compound, symmetry, case, theory, remark, formation enthalpy [eV per atom]
indium gold aluminum antimonide In₃AuAl₂Sb₆, "Pmm2, no. 25", -, DFT-PBEsol, -, -0.01
zirconium tantalum telluride Zr₂TaTe₆, "C2/m, no. 12", -, r2SCAN+rVV10, doubtful: it includes the strain energy of another functional's geometry, -0.82
Au₂ClF₃, "P-1, no. 2", -, rVV10, -, -0.82
sodium lithium tin fluoride NaLiSnF₆, "P312, no. 149", -, RPA@r2SCAN, -, -2.89
intermetallic TiTa₂Mo, "Immm, no. 71", -, DFT (r2SCAN), -, -0.07
intermetallic Zr₂NiRu, "Pmc2₁, no. 26", -, DFT (LDA), doubtful: it includes the strain energy of another functional's geometry, -0.46
Mo₃TiSSe₇, "Pm, no. 6", -, OFR2, doubtful: it includes the strain energy of another functional's geometry, -0.82
Mg3STe2, Imm2, -, DFT-PBEsol, -, -0.99
PbH3BCl5NSi, P21/m, -, rVV10, -, -0.63
intermetallic Pt₈Ni, "I4/mmm, no. 139", -, hybrid DFT (HSE06), doubtful, -0.14
strontium scandium sulfide SrScS₂, "Imma, no. 74", "ordered, space group P-1", DFT (r2SCAN), -, -2.16
RhAuCu4, Pmmm, -, PET-OMat-S (machine-learned potential), -, 0.02